Formula; Symmetry; Case; Method; Remark; Result
Mn2AsPSe8; No. 2; -; MGGAC; -; magnetization M 0.4 μ_B/atom
Mg2Si2P3Sb; No. 5; -; SevenNet-l3i5 (machine-learned potential); -; mean atomic volume 23 Å³/atom
NiInSn; I4/mmm; on the lattice of NiAuSn; r²SCAN; -; lowest zone-center optical phonon frequency (negative if imaginary) 79.20 cm-1
Ga5N2As3; No. 160; under an applied pressure of 3 GPa; r²SCAN; -; lowest zone-center optical phonon frequency (negative if imaginary) 47.41 cm-1
MoNbSe3Te; No. 156; ε_biax = -1% in the (0001) plane; MS1; -; near-Fermi-level density of states (DOS, window half-width ≈ 0.2 eV) 0.512 states/eV per atom
Mg-Ta-Pd compound MgTaPd6; No. 123; -; EAM (force field); -; "elastic constant C11 127.5 GPa; elastic constant C12 137.7 GPa; elastic constant C13 125.7 GPa; elastic constant C33 143.5 GPa; elastic constant C44 49.71 GPa"
V2Ba2Se2OF2; No. 139; -; MACE-MPA-0 (machine-learned potential); "not the ground state; without LO-TO splitting"; ω_max(Γ) 370 cm-1
ZnCd5S4Se2; No. 156; -; r²SCAN; -; mean atomic volume 26 Å³/atom
Al3N2P; No. 44; ε_biax = -0.8% in the (001) plane; TASK; -; theoretical lowest direct band-gap energy E_dir 0.324 eV
HfGeSe4; I41/a; -; GGA-PBEsol; -; near-Fermi-level density of states (DOS, window half-width ≈ 0.4 eV) 0.281 states/eV per atom
calcium indium manganese fluoride (CaInMnF6); No. 149; -; GGA-PBEsol; doubtful; near-Fermi-level density of states (DOS, window half-width ≈ 0.2 eV) 0.431 states/eV per atom
CdBeSeTe; No. 25; ε_biax = +1.5% in the (100) plane; LDA; -; theoretical lowest direct band-gap energy E_dir 0.766 eV
Co-Al compound CoAl2; No. 225; -; GGA-PBEsol; -; bulk elastic modulus 125 GPa
L21 AlFe2Ta; -; -; GGA-PBEsol; -; "Poisson's ratio (Hill) 0.242; polycrystalline longitudinal sound velocity 6.426 km s⁻¹; S-wave velocity of the polycrystalline material 3.750 km s⁻¹; elastic-constant Debye temperature TD 534.0 K"
Ag2Lu2Ba2SeS5; No. 8; -; DD-RSH-CAM; -; theoretical E_gap 2.4 eV
strontium magnesium indium germanide (SrMg2InGe); No. 107; -; r²SCAN; -; electrical resistivity at 300 K 17 micro-ohm cm